compound	space group	functional	result
aluminum indium tungsten oxide AlInW2O8	P-3m1	GGA-PBEsol	lowest optical-branch frequency at the BZ center (negative for an imaginary mode) 25.88 cm⁻¹; ⟨ε_∞⟩ 3.460; directionally averaged long-wavelength refractive index 1.860; Δn (n_e − n_o) -0.064
intermetallic La2PtPd	Fm-3m	PET-OMAD-S (machine-learned potential)	incompressibility 82 GPa
potassium titanium hydride K2TiH6	P-62m	WC	C13 10.35 GPa; C33 122.5 GPa; C44 20.87 GPa; ν_H 0.229; v_L (polycrystal) 5.964 km/s; transverse elastic wave velocity in the polycrystal 3.535 km/s
Br2Ca4NP	P2/m	mBEEF	formation enthalpy -1.62 eV per atom